Simulation summary

In2Ag (space group I4/mmm), relaxed from I4/mmm; PBEsol; electronic density of states near the Fermi level (within about 0.2 eV) 0.435 states/eV per atom; Fermi velocity averaged over the Fermi surface 11.49 10⁵ m/s
titanium aluminide (space group P4/nmm), +2% strain applied along the [110] axis; PBE; electronic density of states near the Fermi level (within about 0.2 eV) 0.929 states/eV per atom
CuGaF4 (space group Cmmm), at 1 GPa; PBEsol (remark: doubtful); electronic density of states near the Fermi level (within about 0.2 eV) 0.250 states/eV per atom
GeSi3C3Sn (space group Cm), -0.5% (100) biaxial strain; LAK; electronic density of states near the Fermi level (within about 0.2 eV) 0.050 states/eV per atom
CuIr (space group P-6m2); PBEsol (remark: doubtful); electronic density of states near the Fermi level (within about 0.2 eV) 1.224 states/eV per atom; Drude plasma frequency for light polarized along c 4.482 eV
NiPd (space group P-3m1); LDA; electronic density of states near the Fermi level (within about 0.2 eV) 1.673 states/eV per atom; spin polarization around the Fermi energy -52.84 %; largest atomic spin magnetic moment 0.707 Bohr magnetons
HfNbC2 (space group P-6m2); PBE; electronic density of states near the Fermi level (within about 0.2 eV) 0.435 states/eV per atom
MnPtCo2 (space group Pmmm); PBE (remark: not the ground state); electronic density of states near the Fermi level (within about 0.2 eV) 1.548 states/eV per atom; Fermi velocity averaged over the Fermi surface 2.242 10⁵ m/s; spin polarization around the Fermi energy 2.92 %; largest atomic spin magnetic moment 1.553 Bohr magnetons
Al2Nb5C3 (space group R-3m), +2.25% (0001) biaxial strain; SCAN; electronic density of states near the Fermi level (within about 0.2 eV) 0.351 states/eV per atom; average in-plane stress (tensile positive) 7.395 GPa
PbSn2Si5 (space group Pm); r²SCAN (remark: doubtful); electronic density of states near the Fermi level (within about 0.2 eV) 0.015 states/eV per atom
CuCo3 (space group P-6m2); PBE; electronic density of states near the Fermi level (within about 0.2 eV) 1.034 states/eV per atom; Fermi velocity averaged over the Fermi surface 2.707 10⁵ m/s; spin polarization around the Fermi energy -68.15 %; largest atomic spin magnetic moment 1.602 Bohr magnetons; free-carrier plasma energy averaged over all directions 5.739 eV; in-plane Drude plasma frequency 5.986 eV
WMo7 (space group Im-3m), -3% strain applied along the [001] axis; PBE; electronic density of states near the Fermi level (within about 0.2 eV) 0.562 states/eV per atom
PdPtCo2O4 (space group C2/m), +3% uniaxial strain along [001]; revPBE; electronic density of states near the Fermi level (within about 0.2 eV) 0.191 states/eV per atom
perovskite strontium cobaltite; vdW-DF-C09; electronic density of states near the Fermi level (within about 0.2 eV) 0.672 states/eV per atom; spin polarization around the Fermi energy -75.38 %; largest atomic spin magnetic moment 1.778 Bohr magnetons; vs experimental value: ordered moment = 2.5 μB (cubic perovskite, single crystal, for Co, high-pressure synthesis)
BiY2P3 (space group P-6m2); r²SCAN (remark: doubtful); electronic density of states near the Fermi level (within about 0.2 eV) 0.099 states/eV per atom
In5Sn (space group R32); optB88-vdW; electronic density of states near the Fermi level (within about 0.2 eV) 0.508 states/eV per atom
ZrN (space group P63/mmc); r²SCAN; electronic density of states near the Fermi level (within about 0.2 eV) 0.290 states/eV per atom
LuAuSn (space group F-43m), at 3 GPa; PBE; electronic density of states near the Fermi level (within about 0.2 eV) 0.074 states/eV per atom
GeZrCSn (space group P3m1); rev-vdW-DF2; electronic density of states near the Fermi level (within about 0.2 eV) 0.636 states/eV per atom
Pd2IrTiSi4 (space group Pm), +1% (001) biaxial strain; r²SCAN; electronic density of states near the Fermi level (within about 0.2 eV) 0.258 states/eV per atom
titanium ditelluride, two-dimensional crystal; r²SCAN (remark: doubtful); electronic density of states near the Fermi level (within about 0.2 eV) 0.368 states/eV per atom
InY2As3 (space group P-6m2); PBEsol; electronic density of states near the Fermi level (within about 0.2 eV) 0.216 states/eV per atom
NiCoGeSi (space group P2_1); PBE+rVV10L; electronic density of states near the Fermi level (within about 0.2 eV) 0.439 states/eV per atom
Ni2Sb2S3Se3 (space group R3); rev-vdW-DF2; electronic density of states near the Fermi level (within about 0.2 eV) 0.588 states/eV per atom